Compound  System  Method  Remark  Result
methylated amorphous SiO2 (a model of SiOCH), with 2.8 Si-CH3 and 1.4 OH per nm², carrying the product of O-H* + Mo(C6H6)2 → O-Mo(C6H6)(C6H6·H)*  reaction Mo(C6H6)(C6H6·H)* + H2 → MoH(C6H6)* + C6H6·H2, 1.45 nm² slab cell, gas phase at 10 Pa  transition-state theory on optB88-vdW//r2SCAN+rVV10  not checked against measurements; a lower path may exist; one patch of a glass that a learned potential made; the slab may have a lower form; with estimated vibrations  log10(net TOF / s⁻¹) at 150 °C, without competing reactions -8.4; log10(net TOF / s⁻¹) at 250 °C, without competing reactions -6.3; log10(net TOF / s⁻¹) at 350 °C, without competing reactions -4.9; log10(net TOF / s⁻¹) at 450 °C, without competing reactions -3.9
bare Pnma-NiSi(010) (b < a, c)  reaction [C4H9S]* + Hf(NMe2)4 → NMe2* + [C4H9S]Hf(NMe2)3 (Hf(NMe2)4 = tetrakis(dimethylamido)hafnium) at a full inhibitor layer of butanethiol (bound by BuSH → C4H9S* + H*; 4.4 per nm²), 1.13 nm² slab cell, gas phase at 10 Pa  transition-state theory on rev-vdW-DF2//r2SCAN+rVV10  not checked against measurements; crowded by its periodic images; from a constrained structure, not a true saddle; the final products' energy is unknown; the slab has a lower form; with estimated vibrations  log10(net TOF / s⁻¹) at 150 °C, without competing reactions -53.6; log10(net TOF / s⁻¹) at 250 °C, without competing reactions -44.7; log10(net TOF / s⁻¹) at 350 °C, without competing reactions -38.7
bare Mo(110)  reaction C8H20NSi* + H2 → SiMe2(nBu)(NMe2) + H* at a full inhibitor layer of butyl(dimethylamino)dimethylsilane (bound by SiMe2(nBu)(NMe2) → SiC8H20N* + ½ H2; 2.0 per nm²), 1.54 nm² cell, gas at 10 Pa  transition-state theory on optB88-vdW//r2SCAN+rVV10  r2SCAN+rVV10 missed its lab check on layers' densities and losses; a barrierless path may exist; a higher saddle may lie on the way; the loss may only thin the layer  log10(net TOF / s⁻¹) at 150 °C, without competing reactions -3.7; log10(net TOF / s⁻¹) at 250 °C, without competing reactions 0.0; log10(net TOF / s⁻¹) at 350 °C, without competing reactions 1.7; log10(net TOF / s⁻¹) at 450 °C, without competing reactions 1.9
a-Al₂O₃ with an OH site density of 7.2 sites/nm²  reaction Mo(CO)6 → Mo(CO)5* + CO at a full inhibitor layer of octylphosphonic acid (bound by OctPO3H2 → OctPO3H2*; 4.5 per nm²), 1.11 nm² slab cell, gas phase at 10 Pa  transition-state theory on HSE06-D3(BJ)//r2SCAN+rVV10  not checked against measurements; a structure isn't fully relaxed; from a constrained structure, not a true saddle; one patch of a glass that a learned potential made; the final products' energy is unknown; the reference layer relaxed to a lower form; the slab has a lower form; with estimated vibrations  log10(net TOF / s⁻¹) at 150 °C, without competing reactions -80.2; log10(net TOF / s⁻¹) at 250 °C, without competing reactions -64.9; log10(net TOF / s⁻¹) at 350 °C, without competing reactions -54.5